Relaxed structures from a DFT study of interstitial K at the perfect screw dislocation in Si (Fd-3m)

They can include metastable forms and reference structures, such as a clean host or a free molecule. Learned potentials proposed many of the starting structures, and made any amorphous part.

The defect in the dipole's cell (KSi576, charge -1), relaxed in r2SCAN:
577
Lattice="20.3435 -18.8596 1.9249 19.8426 18.8596 -1.9245 0 0 15.3992" pbc="T T T"
Si 28.888 9.808 -0.972
Si 13.284 8.961 -0.684
Si 26.658 9.054 -0.741
Si 13.278 6.606 -0.62
Si 24.412 13.015 -0.588
Si 17.762 5.874 -0.456
Si 24.436 5.924 -0.533
Si 19.973 9.04 -0.493
Si 15.503 9.773 -0.548
Si 22.194 9.845 -0.54
Si 15.504 12.132 -0.517
Si 22.191 12.203 -0.489
Si 19.98 6.684 -0.449
Si 17.722 12.934 -0.444
Si 22.242 2.767 -0.283
Si 17.789 3.52 -0.312
Si 17.701 15.289 -0.314
Si 19.912 16.107 -0.294
Si 15.734 0.36 -0.018
Si 22.291 0.42 0.018
Si 39.058 0.387 0.01
Si 19.855 18.459 -0.049
Si 13.569 -0.456 0.054
Si 5.6 0.445 0.08
Si 24.644 -3.494 0.414
Si 13.503 -2.815 0.364
Si 5.485 2.789 0.358
Si 34.507 3.467 0.368
Si 32.278 2.648 0.466
Si 11.318 -3.705 0.643
Si 26.866 -2.686 0.55
Si 7.716 3.512 0.61
Si 11.305 -6.024 0.713
Si 7.708 5.887 0.707
Si 30.014 6.64 0.813
Si 29.143 -9.027 0.932
Si 29.141 -6.66 0.859
Si 30.015 9.007 0.9
Si 9.053 -6.692 1.034
Si 9.924 9.018 0.98
Si 27.792 5.881 1.12
Si 9.923 6.654 1.056
Si 31.354 -5.882 1.185
Si 27.799 3.512 1.157
Si 12.16 9.764 1.191
Si 25.538 9.864 1.212
Si 31.344 -3.497 1.29
Si 14.41 5.839 1.349
Si 25.542 12.223 1.286
Si 6.766 -2.664 1.373
Si 12.203 2.677 1.355
Si 16.631 6.644 1.442
Si 23.318 6.708 1.4
Si 16.626 9.001 1.391
Si 23.316 9.066 1.366
Si 18.847 9.806 1.431
Si 14.38 12.916 1.395
Si 4.546 -3.483 1.491
Si 33.582 -2.802 1.531
K 29.579 -0.014 1.548
Si 25.579 2.787 1.529
Si 14.425 3.482 1.498
Si 21.099 5.907 1.483
Si 18.841 12.161 1.473
Si 21.058 12.969 1.459
Si 10.287 -0.551 1.605
Si 18.914 2.736 1.647
Si 21.125 3.551 1.622
Si 21.033 15.323 1.599
Si 33.444 -0.462 1.802
Si 2.2 0.421 1.902
Si 12.405 0.352 1.887
Si 18.971 0.386 1.933
Si 35.678 0.359 1.911
Si 25.684 0.453 1.926
Si 16.771 -0.434 1.97
Si 23.466 -0.365 1.967
Si 6.681 -0.338 2.025
Si 19.156 -16.12 2.172
Si 21.367 -15.303 2.197
Si 21.296 -3.527 2.229
Si 16.831 -2.787 2.195
Si 35.645 2.703 2.245
Si 21.345 -12.947 2.331
Si 19.093 -6.695 2.344
Si 14.618 -3.594 2.294
Si 23.516 -2.713 2.289
Si 4.359 3.579 2.284
Si 14.646 -13.028 2.447
Si 16.872 -12.221 2.363
Si 23.564 -12.142 2.41
Si 16.872 -9.861 2.419
Si 23.565 -9.783 2.446
Si 19.095 -9.053 2.382
Si 14.627 -5.95 2.42
Si 21.314 -5.884 2.36
Si 25.788 -6.615 2.531
Si 10.155 -2.775 2.511
Si 31.146 3.478 2.544
Si 12.406 -9.103 2.61
Si 25.784 -8.973 2.588
Si 12.412 -6.752 2.624
Si 28.03 -3.467 2.63
Si 28.024 -5.844 2.724
Si 8.813 2.869 2.656
Si 31.143 5.844 2.678
Si 8.713 0.562 2.931
Si 28.891 9.818 2.879
Si 7.935 -5.868 3.026
Si 11.057 5.85 3.048
Si 32.508 -6.742 3.105
Si 7.947 -3.499 3.149
Si 28.908 2.852 3.105
Si 26.657 6.711 3.073
Si 26.658 9.066 3.092
Si 11.06 3.483 3.186
Si 13.283 6.63 3.229
Si 13.28 8.991 3.163
Si 30.251 -2.774 3.278
Si 24.439 5.928 3.315
Si 15.505 9.779 3.298
Si 22.191 9.841 3.306
Si 15.502 12.135 3.328
Si 24.409 13.001 3.254
Si 34.71 -3.588 3.45
Si 17.754 5.869 3.39
Si 19.974 6.678 3.398
Si 19.97 9.034 3.354
Si 22.187 12.197 3.357
Si 17.72 12.941 3.404
Si 36.924 -2.784 3.55
Si 3.398 -2.716 3.475
Si 15.564 2.695 3.479
Si 17.779 3.513 3.532
Si 24.459 3.573 3.457
Si 17.701 15.296 3.533
Si 22.246 2.77 3.565
Si 19.912 16.109 3.556
Si 3.248 -0.375 3.813
Si 36.876 -0.43 3.775
Si 15.601 0.354 3.842
Si 22.32 0.42 3.846
Si 39.084 0.387 3.826
Si 19.847 18.46 3.815
Si 13.377 -0.462 3.937
Si 20.121 -0.398 3.866
Si 5.411 0.44 3.894
Si 32.474 0.354 3.879
Si 26.765 -0.288 3.986
Si 22.493 -16.089 4.097
Si 18.023 -15.346 4.125
Si 17.955 -3.567 4.134
Si 20.167 -2.75 4.12
Si 13.49 -2.806 4.212
Si 5.473 2.798 4.208
Si 34.522 3.484 4.232
Si 17.999 -12.988 4.269
Si 24.685 -12.927 4.337
Si 20.221 -12.178 4.264
Si 20.218 -9.82 4.309
Si 15.755 -6.728 4.332
Si 22.441 -6.65 4.313
Si 17.973 -5.923 4.261
Si 24.653 -3.471 4.284
Si 13.531 -12.247 4.423
Si 15.753 -9.085 4.36
Si 22.442 -9.012 4.356
Si 24.664 -5.838 4.418
Si 26.879 -2.65 4.445
Si 32.306 2.681 4.368
Si 26.909 -12.146 4.51
Si 13.535 -9.893 4.491
Si 26.909 -9.79 4.528
Si 11.264 -5.906 4.549
Si 11.258 -3.53 4.457
Si 30.429 -0.622 4.458
Si 28.723 0.938 4.467
Si 7.658 3.687 4.496
Si 7.668 6.006 4.573
Si 29.147 -6.68 4.71
Si 30.006 6.659 4.671
Si 30.019 9.018 4.749
Si 29.139 -9.04 4.776
Si 9.929 9.027 4.832
Si 9.049 -6.676 4.89
Si 9.921 6.668 4.901
Si 31.407 -6.034 5.024
Si 27.751 6.005 5.003
Si 31.426 -3.718 5.129
Si 27.765 3.672 5.075
Si 12.167 9.756 5.069
Si 25.535 9.858 5.06
Si 25.531 12.216 5.137
Si 6.773 -2.695 5.193
Si 12.211 2.647 5.23
Si 14.407 5.829 5.194
Si 23.315 6.711 5.247
Si 16.626 8.999 5.238
Si 23.312 9.067 5.214
Si 4.552 -3.502 5.331
Si 14.43 3.467 5.348
Si 21.097 5.906 5.33
Si 16.628 6.64 5.291
Si 18.847 9.807 5.278
Si 18.844 12.164 5.318
Si 14.391 12.906 5.252
Si 21.064 12.974 5.306
Si 33.607 -2.809 5.386
Si 25.571 2.806 5.398
Si 21.042 15.33 5.445
Si 8.691 0.533 5.452
Si 18.907 2.737 5.49
Si 21.119 3.55 5.468
Si 6.572 -0.371 5.728
Si 33.684 -0.45 5.688
Si 18.984 0.386 5.743
Si 16.789 -0.433 5.763
Si 23.381 -0.36 5.843
Si 2.206 0.419 5.795
Si 35.848 0.362 5.763
Si 25.566 0.459 5.814
Si 12.294 0.322 5.879
Si 19.159 -16.123 6.014
Si 21.372 -15.312 6.042
Si 16.827 -2.783 6.034
Si 14.617 -3.594 6.138
Si 21.287 -3.528 6.083
Si 23.499 -2.708 6.148
Si 35.674 2.702 6.092
Si 4.357 3.577 6.138
Si 21.349 -12.956 6.177
Si 16.875 -12.214 6.219
Si 19.095 -9.05 6.235
Si 19.089 -6.694 6.197
Si 21.308 -5.884 6.214
Si 14.654 -13.02 6.313
Si 23.568 -12.153 6.259
Si 16.873 -9.857 6.272
Si 23.562 -9.797 6.295
Si 14.631 -5.948 6.26
Si 12.405 -9.088 6.434
Si 25.789 -9.017 6.432
Si 12.408 -6.732 6.427
Si 25.785 -6.656 6.378
Si 8.821 2.755 6.363
Si 31.095 3.436 6.364
Si 28.012 -3.524 6.473
Si 10.162 -2.885 6.502
Si 31.108 5.813 6.531
Si 28.013 -5.884 6.576
Si 28.886 9.819 6.73
Si 10.263 -0.579 6.782
Si 28.888 2.59 6.827
Si 7.916 -5.867 6.883
Si 30.47 -0.709 6.868
Si 11.041 5.844 6.891
Si 32.519 -6.757 7.003
Si 7.915 -3.5 7.026
Si 30.276 -2.997 7.013
Si 11.029 3.476 7.009
Si 26.63 6.764 6.956
Si 13.289 8.953 7.016
Si 26.644 9.101 6.964
Si 13.281 6.601 7.079
Si 24.411 13.013 7.108
Si 17.759 5.877 7.239
Si 24.424 5.939 7.169
Si 19.977 6.686 7.246
Si 19.971 9.042 7.203
Si 15.506 9.767 7.151
Si 22.192 9.848 7.156
Si 15.509 12.124 7.182
Si 22.189 12.206 7.21
Si 34.728 -3.599 7.301
Si 3.415 -2.714 7.316
Si 15.576 2.705 7.335
Si 24.441 3.586 7.316
Si 17.727 12.931 7.255
Si 36.937 -2.787 7.407
Si 22.23 2.774 7.418
Si 17.785 3.523 7.382
Si 17.71 15.286 7.386
Si 19.919 16.105 7.406
Si 32.474 0.307 7.602
Si 13.566 -0.453 7.747
Si 3.375 -0.372 7.673
Si 20.058 -0.398 7.725
Si 36.917 -0.436 7.662
Si 15.729 0.363 7.671
Si 22.252 0.425 7.715
Si 39.093 0.39 7.694
Si 19.863 18.457 7.65
Si 26.669 -0.36 7.801
Si 5.599 0.443 7.777
Si 22.489 -16.088 7.954
Si 18.04 -15.338 7.976
Si 17.941 -3.565 7.982
Si 20.151 -2.75 7.97
Si 28.833 0.484 8.024
Si 18.011 -12.984 8.117
Si 20.228 -12.177 8.11
Si 17.961 -5.922 8.112
Si 24.64 -3.499 8.128
Si 13.502 -2.812 8.061
Si 5.484 2.787 8.057
Si 34.507 3.465 8.067
Si 24.687 -12.927 8.196
Si 20.221 -9.822 8.157
Si 15.742 -9.089 8.211
Si 22.441 -9.016 8.204
Si 15.741 -6.73 8.184
Si 22.436 -6.66 8.16
Si 32.281 2.641 8.169
Si 13.5 -12.248 8.272
Si 13.512 -9.879 8.338
Si 24.657 -5.858 8.26
Si 11.318 -3.702 8.342
Si 26.859 -2.688 8.287
Si 7.716 3.509 8.31
Si 26.902 -12.129 8.409
Si 26.906 -9.779 8.408
Si 11.305 -6.02 8.413
Si 7.708 5.882 8.408
Si 29.997 6.658 8.513
Si 29.143 -9.041 8.634
Si 29.148 -6.679 8.568
Si 30.011 9.018 8.602
Si 9.053 -6.684 8.734
Si 9.926 9.008 8.684
Si 27.769 3.613 8.8
Si 27.757 5.952 8.818
Si 9.924 6.647 8.757
Si 31.391 -5.981 8.901
Si 12.17 9.729 8.907
Si 25.529 9.887 8.922
Si 31.405 -3.638 8.999
Si 25.537 12.239 8.992
Si 6.765 -2.664 9.073
Si 12.204 2.678 9.055
Si 14.41 5.84 9.052
Si 16.632 6.643 9.143
Si 23.307 6.719 9.1
Si 16.627 8.999 9.093
Si 23.31 9.076 9.068
Si 18.847 9.805 9.132
Si 14.39 12.898 9.099
Si 4.545 -3.484 9.189
Si 33.611 -2.822 9.231
Si 25.577 2.784 9.228
Si 14.425 3.483 9.199
Si 21.09 5.913 9.183
Si 18.841 12.16 9.176
Si 21.058 12.969 9.161
Si 10.287 -0.549 9.304
Si 18.902 2.739 9.344
Si 21.11 3.558 9.321
Si 21.032 15.323 9.303
Si 33.596 -0.469 9.492
Si 2.206 0.419 9.603
Si 12.407 0.353 9.586
Si 18.945 0.388 9.622
Si 35.785 0.358 9.596
Si 16.753 -0.434 9.662
Si 23.377 -0.361 9.667
Si 6.677 -0.339 9.725
Si 25.568 0.442 9.682
Si 19.166 -16.119 9.868
Si 21.373 -15.301 9.896
Si 21.282 -3.53 9.927
Si 16.825 -2.786 9.893
Si 35.665 2.703 9.935
Si 21.348 -12.946 10.029
Si 19.089 -6.697 10.043
Si 14.615 -3.593 9.992
Si 23.492 -2.705 9.987
Si 4.361 3.578 9.984
Si 14.648 -13.03 10.146
Si 16.874 -12.221 10.063
Si 23.566 -12.142 10.109
Si 16.871 -9.863 10.118
Si 23.566 -9.784 10.145
Si 19.093 -9.054 10.081
Si 14.626 -5.948 10.119
Si 21.307 -5.885 10.06
Si 25.791 -6.618 10.231
Si 10.156 -2.772 10.211
Si 31.142 3.482 10.207
Si 12.403 -9.098 10.31
Si 25.785 -8.975 10.288
Si 12.411 -6.748 10.324
Si 28.038 -3.471 10.324
Si 28.026 -5.845 10.425
Si 8.812 2.868 10.357
Si 31.144 5.846 10.363
Si 28.861 0.528 10.474
Si 8.711 0.561 10.632
Si 28.887 9.826 10.579
Si 7.934 -5.863 10.727
Si 28.894 2.855 10.688
Si 32.527 -6.79 10.829
Si 11.058 5.847 10.751
Si 26.639 6.741 10.775
Si 26.649 9.089 10.803
Si 7.948 -3.496 10.85
Si 30.29 -2.842 10.886
Si 11.06 3.481 10.888
Si 13.285 6.624 10.94
Si 13.282 8.982 10.882
Si 24.428 5.934 11.012
Si 15.506 9.774 11.005
Si 22.189 9.842 11.011
Si 15.503 12.13 11.038
Si 24.408 13.004 10.963
Si 24.438 3.578 11.136
Si 17.754 5.869 11.094
Si 19.972 6.679 11.103
Si 19.969 9.035 11.058
Si 22.186 12.198 11.061
Si 17.72 12.938 11.11
Si 34.726 -3.606 11.151
Si 3.398 -2.719 11.178
Si 15.563 2.696 11.182
Si 17.777 3.513 11.236
Si 17.698 15.294 11.244
Si 36.935 -2.79 11.253
Si 22.228 2.774 11.262
Si 19.908 16.109 11.263
Si 3.245 -0.378 11.519
Si 36.908 -0.436 11.488
Si 15.603 0.355 11.546
Si 22.246 0.423 11.533
Si 32.608 0.375 11.479
Si 39.104 0.385 11.535
Si 19.84 18.459 11.534
Si 30.537 -0.61 11.631
Si 13.379 -0.46 11.639
Si 20.071 -0.402 11.56
Si 5.409 0.439 11.598
Si 26.907 -0.26 11.655
Si 22.495 -16.091 11.797
Si 18.036 -15.34 11.823
Si 17.948 -3.57 11.833
Si 20.156 -2.752 11.818
Si 13.491 -2.805 11.912
Si 5.472 2.798 11.91
Si 34.534 3.49 11.921
Si 18.007 -12.984 11.966
Si 24.686 -12.928 12.037
Si 20.227 -12.173 11.963
Si 20.222 -9.815 12.008
Si 15.752 -6.728 12.031
Si 22.445 -6.643 12.009
Si 17.969 -5.924 11.96
Si 24.661 -3.45 11.965
Si 32.32 2.683 12.023
Si 13.532 -12.244 12.117
Si 15.752 -9.085 12.059
Si 22.445 -9.005 12.055
Si 24.668 -5.821 12.11
Si 26.888 -2.626 12.13
Si 26.909 -12.147 12.21
Si 13.534 -9.891 12.188
Si 26.91 -9.792 12.227
Si 11.264 -5.903 12.249
Si 11.259 -3.528 12.157
Si 7.657 3.687 12.197
Si 7.668 6.007 12.274
Si 29.147 -6.685 12.407
Si 30.008 6.653 12.353
Si 30.016 9.014 12.444
Si 29.139 -9.043 12.475
Si 9.927 9.03 12.533
Si 9.048 -6.671 12.591
Si 9.921 6.67 12.602
Si 31.406 -6.042 12.724
Si 27.753 3.614 12.674
Si 27.762 5.952 12.651
Si 31.417 -3.725 12.796
Si 12.159 9.774 12.778
Si 25.535 9.857 12.774
Si 25.532 12.216 12.847
Si 6.774 -2.694 12.895
Si 12.213 2.646 12.933
Si 14.409 5.825 12.902
Si 16.627 8.998 12.944
Si 23.312 9.065 12.918
Si 4.552 -3.5 13.037
Si 21.098 5.906 13.035
Si 16.629 6.639 12.996
Si 23.316 6.708 12.95
Si 18.848 9.806 12.982
Si 18.844 12.163 13.023
Si 14.382 12.913 12.955
Si 21.064 12.974 13.01
Si 33.598 -2.823 13.072
Si 25.557 2.786 13.062
Si 14.432 3.464 13.054
Si 21.041 15.33 13.149
Si 8.692 0.532 13.153
Si 18.907 2.736 13.195
Si 21.117 3.55 13.173
Si 33.682 -0.461 13.356
Si 6.573 -0.371 13.431
Si 25.519 0.427 13.412
Si 16.789 -0.434 13.474
Si 23.329 -0.367 13.491
Si 2.201 0.418 13.505
Si 18.983 0.386 13.459
Si 35.842 0.358 13.464
Si 12.298 0.321 13.583
Si 19.164 -16.123 13.715
Si 21.375 -15.31 13.743
Si 16.828 -2.784 13.737
Si 14.617 -3.594 13.839
Si 21.286 -3.53 13.777
Si 23.494 -2.706 13.83
Si 35.669 2.7 13.789
Si 4.356 3.579 13.839
Si 21.351 -12.954 13.877
Si 16.882 -12.21 13.915
Si 19.097 -9.049 13.933
Si 19.09 -6.694 13.896
Si 21.308 -5.884 13.91
Si 14.662 -13.014 14.003
Si 23.57 -12.149 13.958
Si 16.876 -9.854 13.97
Si 23.565 -9.792 13.993
Si 14.631 -5.949 13.96
Si 30.452 -0.602 14.041
Si 28.411 0.48 14.023
Si 12.403 -9.09 14.131
Si 25.791 -9.008 14.128
Si 12.407 -6.733 14.126
Si 25.787 -6.645 14.068
Si 28.01 -3.51 14.127
Si 8.821 2.755 14.063
Si 31.119 3.455 14.05
Si 10.164 -2.885 14.203
Si 31.126 5.829 14.212
Si 28.015 -5.871 14.265
Si 10.265 -0.58 14.484
Si 28.869 2.745 14.503
Si 7.916 -5.866 14.585
Si 30.25 -2.865 14.611
Si 11.04 5.846 14.591
Si 26.659 6.697 14.642
Si 32.503 -6.73 14.716
Si 7.916 -3.5 14.728
Si 11.028 3.477 14.709
Si 34.706 -3.591 15.003
Si 3.414 -2.712 15.02
Si 15.58 2.701 15.039
Si 24.456 3.569 14.995
Si 36.917 -2.784 15.112
Si 32.398 0.321 15.215
Si 3.376 -0.37 15.377
Si 20.086 -0.397 15.437
Si 26.682 -0.367 15.38
Si 36.867 -0.435 15.387
Si 22.488 -16.087 15.657
Si 18.037 -15.339 15.675
Si 17.949 -3.563 15.684
Si 20.162 -2.749 15.671
Si 18.01 -12.984 15.816
Si 20.228 -12.176 15.81
Si 17.965 -5.92 15.811
Si 24.688 -12.925 15.896
Si 20.222 -9.821 15.856
Si 15.747 -9.085 15.909
Si 22.442 -9.014 15.903
Si 15.745 -6.727 15.883
Si 22.439 -6.657 15.858
Si 13.515 -12.239 15.964
Si 13.518 -9.873 16.035
Si 24.661 -5.854 15.953
Si 26.903 -12.122 16.109
Si 26.906 -9.77 16.105
